Computed values

CH₃N* on γ-TiAl(110) with Al termination was studied in rev-vdW-DF2 (remark: this method missed its lab check), where its formation energy referenced to gas-phase CH₄, NH₃ and H₂ equals -0.09 eV. gaseous SnMe3(NSi2H6) (name: (disilylamido)trimethyltin) was studied in ωB97M-V without VV10//ωB97X-D3(BJ), where its electric dipole moment equals 2.38 D. The O primary knock-on atom (PKA) in Al₂O₃ (corundum, PKA CN = 4 (Al), N = 190 atoms, T = 0 K, impulse ~3° off [101̄0] and 39° off a PKA→ligand vector, impact parameter b = 0.2 Å for the O atom 2.9 Å ahead, one MD run with E_PKA = 56.3 eV) was studied in PBEsol on r²SCAN geometries (remark: not checked against measurements), where its stored energy E_stored of the displacement damage after structural relaxation equals 10.62 eV. An N atom (in C6H18HfN3; bonded to 2 C and Hf) of the adsorbed product of the step Hf(NMe2)4 → Hf(NMe2)3* + NMe2* on bare wurtzite ZnO(10-10) (coverage 0.75 per nm²) was studied in HSE06 ΔSCF on r²SCAN+rVV10 geometries (remark: its lab check passed, but had no case like this; the product may have lower forms), where its EB(N 1s) (adsorbate-free surface E_vac = 0, calibrated to one experimental line) equals 402.90 eV.